Compound, Case, Theory, Remark, "log10(net TOF / s⁻¹) at 250 °C, without competing reactions", "log10(net TOF / s⁻¹) at 400 °C, without competing reactions", "log10(net TOF / s⁻¹) at 550 °C, without competing reactions"
amorphous SiO2 with 4.1 OH per nm², "reaction O-[C8H11O2Si]* + MoO2Cl2 → O-MoOCl2(O[C8H11O2Si])* at a full inhibitor layer of trimethoxy(phenyl)silane (bound by SiPh(OMe)3 + H* → SiC8H11O2* + CH4O; 2.1 per nm²), less one molecule per cell,, 1.45 nm² cell, gas at 10 Pa", transition-state theory on HSE06-D3(BJ)//r2SCAN+rVV10, "not checked against measurements; one patch of a glass that a learned potential made; the product can fall back, so it assumes a further step that takes 1 s; the reference layer relaxed to a lower form; the slab has a lower form; with estimated vibrations", -12.6, -12.8, -13.0